[MACE-MPA-0 (machine-learned potential)] ScNbAlGaSb2 (Cm): shear modulus (Hill average) = 38.35 GPa, Young's modulus (Hill average) = 100.5 GPa, highest zone-centre vibration of the computed cell = 304.8 cm⁻¹, energy of mixing from ScNbGa2Sb2 and ScNbAl2Sb2 in the Amm2 structure = -2.368 meV/atom
[PET-OMat-S (machine-learned potential)] monoclinic Cd2S6SeTeZn6 (Pm): transverse speed of sound in a polycrystal = 2.330 km/s, elastic Debye temperature = 272.0 K
[HSE06@PBE] Sn2PbGeSi4O16 (Cm): theoretical band gap = 3.40 eV
[DFT-PBEsol] δ-WN (P-6m2), (11-20) surface, 14.2 Å film: work function = 4.55 eV [measured: WN (phase not stated): work function 5 eV]